Calculated properties

* Cs2TaBr6 (space group Fm-3m), O(i)^{0}, supercell size: 36 atoms: DFT (LDA) DOS near EF (about ±0.4 eV) 0.595 states/eV per atom
* NaO2Cl (space group C2/c): DFT-PBEsol calculated electronic band gap 2.38 eV